First-principles data

Formula, System, Functional, Normal traction at 0% strain [GPa], Normal traction at 3% strain [GPa], Normal traction at 6% strain [GPa], Normal traction at 9% strain [GPa], Normal traction at 12% strain [GPa], Normal traction at 15% strain [GPa]
Ti solute occupying a host-atom site in the Σ5 (210)/[001] symmetric tilt GB of fcc Cu, "Ti at one atom per 0.14 nm² of GB, loading along the GB normal at 0 K, no Poisson relaxation, 30-site bicrystal cell, narrowest dimension 3.6 Å, GB separation 12 Å, strain from clean bicrystal length L0, σ > 0 in tension", r2SCAN meta-GGA, 0.3, 5.4, 8.8, 12.0, 14.8, 16.8